First-principles data

At the HSE06 on r2SCAN geometries level, an O atom (neighbours Zn at 1.97 Å (which has 3 O), Ga at 1.98 Å (5 O), Ga at 2.02 Å (5 O), In at 2.07 Å (5 O); 2.6 Å from the defect) at an O vacancy (charge +1; the missing O was bonded to 3 In and 1 Zn; nearest metals Zn at 1.8 Å, In at 2.2 Å, In at 2.4 Å, In at 2.5 Å and Zn at 3.0 Å) in non-crystalline InGaZnO4 (remark: not checked against measurements; a learned potential made the glass; this form is never the stable one in HSE06) shows an isotropic ¹⁷O hyperfine coupling of -49.9 MHz, a principal ¹⁷O hyperfine value (smallest in size) of -42.2 MHz, a principal ¹⁷O hyperfine value (middle in size) of -42.3 MHz and a principal ¹⁷O hyperfine value (largest in size) of -65.2 MHz.

According to r2SCAN, an O atom (neighbours Ga at 1.83 Å (which has 3 O), Ga at 1.86 Å (4 O), Zn at 2.18 Å (4 O); 2.8 Å from the defect) at an O vacancy (charge +1; the missing O was bonded to 1 Ga and 2 Zn; nearest metals Zn at 1.7 Å, Ga at 1.9 Å, Zn at 2.1 Å, Ga at 3.1 Å and Ga at 3.4 Å) in amorphous GaZnO_x (Ga/Zn = 1/1) (remark: not checked against measurements; a learned potential made the glass; this form is never the stable one in HSE06) has an isotropic ¹⁷O hyperfine coupling of -36.1 MHz, a principal ¹⁷O hyperfine value (smallest in size) of -20.3 MHz, a principal ¹⁷O hyperfine value (middle in size) of -20.5 MHz and a principal ¹⁷O hyperfine value (largest in size) of -67.5 MHz.

According to LAK on r2SCAN geometries, an O atom (neighbours Zn at 1.94 Å (which has 4 O), Zn at 1.97 Å (3 O), Zn at 2.04 Å (4 O), Zn at 2.06 Å (4 O); 3.19 Å from the defect) at an O vacancy holding one H (charge 0; as H on metal; the missing O was bonded to 4 Zn; nearest metals Zn at 1.9 Å, Zn at 1.9 Å, Zn at 1.9 Å, Zn at 2.7 Å and Zn at 2.9 Å) in amorphous GaZnO_x (Ga/Zn = 1/5) (remark: not checked against measurements; a learned potential made the glass; it may ionize in a larger cell; this form is never the stable one in HSE06) has an isotropic ¹⁷O hyperfine coupling of -44.9 MHz, a principal ¹⁷O hyperfine value (smallest in size) of -36.7 MHz, a principal ¹⁷O hyperfine value (middle in size) of -37.1 MHz and a principal ¹⁷O hyperfine value (largest in size) of -60.9 MHz.

At the HSE06 on r2SCAN geometries level, an O atom (neighbours Zn at 1.99 Å (which has 4 O), In at 2.22 Å (6 O), In at 2.22 Å (3 O), In at 2.27 Å (5 O); 3.18 Å from the defect) at an O vacancy (charge +1; the missing O was bonded to 1 In and 3 Zn; nearest metals In at 2.0 Å, Zn at 2.4 Å, Zn at 2.5 Å, Zn at 2.7 Å and Zn at 3.7 Å) in amorphous In-Ga-Zn oxide (In:Ga:Zn = 5:1:6) (remark: not checked against measurements; a learned potential made the glass; this form is never the stable one in HSE06) shows an isotropic ¹⁷O hyperfine coupling of -37.7 MHz, a principal ¹⁷O hyperfine value (smallest in size) of -27.2 MHz, a principal ¹⁷O hyperfine value (middle in size) of -27.6 MHz and a principal ¹⁷O hyperfine value (largest in size) of -58.3 MHz.

At the LAK on r2SCAN geometries level, an O atom (neighbours Ga at 1.87 Å (which has 3 O), Ga at 1.88 Å (5 O), Ga at 1.94 Å (5 O); 3.18 Å from the defect) at an O vacancy (charge +1; the missing O was bonded to 1 In and 3 Ga; nearest metals Ga at 1.9 Å, Ga at 2.2 Å, Ga at 2.3 Å, In at 2.5 Å and Ga at 3.4 Å) in amorphous In-Ga oxide (In:Ga = 1:5) (remark: not checked against measurements; a learned potential made the glass; this form is never the stable one in HSE06) shows an isotropic ¹⁷O hyperfine coupling of -79.0 MHz, a principal ¹⁷O hyperfine value (smallest in size) of -70.8 MHz, a principal ¹⁷O hyperfine value (middle in size) of -71.2 MHz and a principal ¹⁷O hyperfine value (largest in size) of -95.1 MHz.

According to r2SCAN, an O atom (neighbours Zn at 1.93 Å (which has 4 O), In at 2.10 Å (5 O), In at 2.20 Å (6 O); 2.71 Å from the defect) at an O vacancy (charge +1; the missing O was bonded to 1 In, 1 Ga and 1 Zn; nearest metals In at 2.3 Å, Zn at 2.3 Å, Ga at 2.6 Å, Zn at 3.2 Å and Ga at 3.6 Å) in amorphous multicomponent oxide with In, Ga and Zn cations in a mole ratio of 1:3:2 (remark: not checked against measurements; a learned potential made the glass; it may ionize in a larger cell; this form is never the stable one in HSE06) has an isotropic ¹⁷O hyperfine coupling of -60.0 MHz, a principal ¹⁷O hyperfine value (smallest in size) of -49.4 MHz, a principal ¹⁷O hyperfine value (middle in size) of -49.8 MHz and a principal ¹⁷O hyperfine value (largest in size) of -80.8 MHz.

At the LAK on r2SCAN geometries level, an O atom (neighbours Ga at 1.83 Å (which has 3 O), Zn at 1.91 Å (5 O), Zn at 1.97 Å (4 O); 3.34 Å from the defect) at an O vacancy (charge +1; the missing O was bonded to 3 Ga; nearest metals Ga at 1.8 Å, Ga at 1.9 Å, Ga at 2.5 Å, Zn at 3.1 Å and Ga at 3.4 Å) in amorphous GaZnO_x (Ga/Zn = 5/1) (remark: not checked against measurements; a learned potential made the glass; this form is never the stable one in HSE06) shows an isotropic ¹⁷O hyperfine coupling of -47.0 MHz, a principal ¹⁷O hyperfine value (smallest in size) of -35.3 MHz, a principal ¹⁷O hyperfine value (middle in size) of -35.6 MHz and a principal ¹⁷O hyperfine value (largest in size) of -70.1 MHz.

At the HSE06 on r2SCAN geometries level, an O atom (neighbours Ga at 1.89 Å (which has 4 O), Ga at 1.94 Å (3 O), In at 2.23 Å (5 O), In at 2.24 Å (6 O); 2.74 Å from the defect) at an O vacancy (charge +1; the missing O was bonded to 3 Ga; nearest metals Ga at 1.8 Å, Ga at 2.3 Å, Ga at 2.7 Å, Ga at 2.9 Å and Ga at 3.0 Å) in amorphous In-Ga oxide (In:Ga = 1:2) (remark: not checked against measurements; a learned potential made the glass; it may ionize in a larger cell; this form is never the stable one in HSE06) shows an isotropic ¹⁷O hyperfine coupling of -72.5 MHz, a principal ¹⁷O hyperfine value (smallest in size) of -64.7 MHz, a principal ¹⁷O hyperfine value (middle in size) of -65.0 MHz and a principal ¹⁷O hyperfine value (largest in size) of -87.7 MHz.